| formula | system | method | remark | transition-state destabilization relative to the clean surface, both energies referenced to the gas (positive = less stable) [eV] |
|---|---|---|---|---|
| reaction Ru(cymene)(tmm)* + O* → Ru(tmm)* + cyclo[C(CH(CH3)2)CH(O)CHC(CH3)CHCH]* on Ru(0001) precovered with 7.5 O per nm² | 1.59 nm² cell, cymene: p-cymene, tmm: trimethylenemethane | rev-vdW-DF2 | this method missed its lab check on clean surfaces' barriers; the clean surface's value is doubtful; only an estimate, as no saddle converged; the clean surface's cell may differ in width; it binds differently on the clean surface | 1.06 |
| bond-breaking step Ir(CH2CHCH2)(CO)3* → Ir(CH2CHCH)(CO)3* + hydrogen adatom on iridium (211) with a preadsorbed CO density of 7.7 nm⁻² | surface cell area 1.82 nm² | rev-vdW-DF2 | this method missed its lab check on clean surfaces' barriers; only an estimate, as no saddle converged; it binds differently on the clean surface | 1.53 |